the reaction Al(CH3CH(CH2)CH3)3Cl* → Al(CH3CH(CH2)CH3)2Cl* + CH3CH(CH2)CH3* on Al/Cu-terminated θ-CuAl2(101) by rev-vdW-DF2 → breaking Al-C bond distance at the TS 2.25 angstrom, magnitude of the TS imaginary frequency with the slab atoms held fixed 250 cm^-1, net atomic Bader charges summed over the adsorbate in the transition state -0.91 e, ZPE difference between transition state and initial state 0.01 eV
Ge on Si's site near the interface of HfO2/SiO2 on Si(001), 0.7 Å into the amorphous SiO2 from interface 2, the first interface of SiO2 with HfO2, at a site bonded to 4 O, Fermi level at the VBM of Si, against Ge and Si by r²SCAN (remark: one site in one model; includes a wider rearrangement of the stack; not converged with the cell's size; not checked against measurements) → E^f (q = -1) 4.00 eV, E^f (q = -2) 3.41 eV
the aqueous cleavage of the Si-N bond of SiF3-N(SiH3)2 (a cluster model of silicon nitride) by water (helped by F⁻), 3 further explicit waters, etchant at 1 mol/L, a second alternative to the lowest path found, associative path by PBE0-D3(BJ)/SMD//B3LYP-D4 (remark: this method missed its lab check; rough, as a constrained structure stands in for a saddle; ωB97M-V's Si-N barriers are far below those from measured etch rates) → ΔG‡ at 25 °C (maximum rise in G from the reactants or any prior minimum) 42.5 kJ mol⁻¹
4H-SiC, B(Si)–Cl(C), 4H polytype, charge -1, C1 symmetry, atom: the defect's B, with 3 C as neighbours by PBEsol at r2SCAN's lattice → highest local vibrational mode (LVM) frequency with only this atom allowed to move 748 cm^-1
bixbyite In2O3 (space group Ia-3), Hf on In's site next to Mg on In's site, charge 0, on the In site with 6 O at 2.13 to 2.23 Å and the In site with 6 O at 2.18 Å, atom: O with 1 Hf at 2.12 Å, 2 In at 2.13 to 2.21 Å and 1 Mg at 2.20 Å, 2.1 Å from the defect by PBEsol ΔSCF on r2SCAN geometries (remark: such values missed their lab check) → O 1s core-level shift relative to the perfect crystal -0.08 eV
amorphous multicomponent oxide with In, Ga and Zn cations in a mole ratio of 3:1:2, In atom (bonded to 6 O; 3.58 Å from the defect) at an O vacancy with one H 2.3 Å away (charge -1; as H on metal; the missing O was bonded to 3 In and 1 Ga; the metals nearest to the vacant site are Ga at 1.8 Å, In at 2.1 Å, In at 2.3 Å, In at 2.7 Å and Zn at 3.0 Å) by HSE06 on r2SCAN geometries (remark: such values missed their lab check, which had only other elements; a learned potential made the glass; the structure isn't a minimum in HSE06; it may ionize in a larger cell; metals trap two of the electrons, and in HSE06 such forms are almost never as stable as charge +1) → indium-115 quadrupolar coupling C_Q 217 MHz
amorphous oxide of Ga and Zn in the atomic ratio 1:5, O atom (of a hydroxyl; neighbours Ga at 1.84 Å (which has 4 O), Zn at 2.03 Å (4 O); H at 0.987 Å; 0.99 Å from the defect) at interstitial H (charge +1; as a hydroxyl; nearest metals Zn at 2.3 Å, Zn at 2.4 Å, Zn at 2.4 Å, Ga at 2.6 Å and Zn at 3.1 Å) by r2SCAN with half a core hole (remark: such values missed their lab check; a learned potential made the glass; includes a lasting rearrangement of the glass) → defect-induced shift of the same atom's O K-edge onset 2.04 eV, O K-edge XAS spectral centroid relative to that of the same atom in the absence of the defect 1.87 eV
sinoite (Si2N2O), Al(Si)–B(Si), ground-state configuration in each charge state by HSE (remark: the supercell may bias an open shell's anisotropy; a charge isn't stable at this strain; not checked against measurements) → formation energy at +2% (001) biaxial strain relative to the unstrained crystal, charge state +1, Fermi level at the valence band maximum 166 meV
HfO2(-111) (monoclinic, clean surface), Cl atom (bonded to 2 Hf of the surface) of reacted PCl3 (split into Cl2P (on Hf and O) and Cl (on Hf)), at a coverage of 0.76/nm² by PBEsol ΔSCF on r2SCAN+rVV10 geometries (remark: its lab check passed, but had no case like this; other products may be lower) → Cl 2p3/2 core ionization energy (relative to the vacuum level of the surface with no adsorbate, calibrated using one experimental peak) 203.58 eV
amorphous In-Ga-Zn oxide (In:Ga:Zn = 2:1:3), O atom (bonded to 1 Ga and 3 Zn at 1.84 to 2.20 Å), defect-free, quenched sample 5 by r²SCAN (remark: such values missed their lab check; a learned potential made the glass; the sign means little, as η is near 1) → ¹⁷O quadrupolar coupling constant C_Q 1.76 MHz, EFG asymmetry parameter η 0.99
chlorine-doped anatase TiO2 (I41/amd), 1.56% O-site substitution, 9.1×10²⁰ cm⁻³, neutral dopants repeated periodically, r2SCAN lattice constants of the undoped host, site symmetry m (Cs), SOC neglected by LAK on r2SCAN geometries (remark: the same calculation in HSE06 missed its lab check; another form is close in energy, and other methods may prefer it) → electron optical mass (pristine host, rigid-band model, same carrier concentration) 0.905 m₀, unscreened free-carrier plasma energy from rigid filling of the undoped host's conduction bands to the same electron concentration 1.18 eV
cubic Dy2O3 (space group No. 206), Sc(Dy) defect, Wyckoff 8a site with 6 O neighbours, mean distance 2.28 Å, chemical potentials set to the elemental phases by r2SCAN with HSE06 band edges (remark: the guest's 4f shell is frozen; not checked against measurements) → defect formation energy with EF halfway between the VBM and CBM 0.14 eV, preferred defect charge q with the electron chemical potential at mid-gap 0.00 e
amorphous Hf2Si2O5N2, one H2 molecule, at one cell's lowest site, centred 2.54 Å from the nearest atom of the undisturbed glass, closest contact H to N 2.41 Å, at rest by r2SCAN+rVV10 (remark: a learned potential made the glass) → net Bader charge on the molecule 0.00 e, bond length r of the molecule 0.757 angstrom, displacement of the most displaced atom of the amorphous host 0.14 angstrom, glass strain energy 0.05 eV
As• site back-bonded to two Ga and one As, near the interface of Al2O3 grown on As-terminated GaAs(001), 1.6 Å into the GaAs from interface 2, the lower As-terminated (001) face of GaAs against Al2O3, total charge 0, reaction: As-H + H2O → As-OH + H2 by r²SCAN (remark: one path at one site in one model; an end point may not be fully relaxed; the path dips below its start; not checked against measurements) → reaction energy, ΔE 0.46 eV
a shorted capacitor of wurtzite Al0.67Sc0.33N (0001) between Ru(0001) electrodes, 8 cation planes thick, ordered alloy with zigzag chains of the rarer cation, hcp Ru strained to fit the film, abrupt single-domain model, with 1 N added for each outermost cation at its top interface, polarized away from the top interface by LDA on r2SCAN+rVV10 geometries (remark: not checked against measurements; includes any change in the interface's reconstruction) → nitrogen addition energy measured from the stoichiometric interface, with an uncorrected N2 reference at 0 K 0.12 eV per N added
reaction Pt(CH2CHCH2)2* → Pt(CH2CHCH2)* + CH2CHCH2* on Si-terminated PtSi(011) (axes b < a < c) precovered with 17.7 Pt per nm², 1.58 nm² surface supercell by rev-vdW-DF2 (remark: this method missed its lab check on clean surfaces' barriers; the surface itself rearranges) → Ea from the adsorbed reactant 0.29 eV, energy of the activated complex relative to the reactant in the gas phase -3.06 eV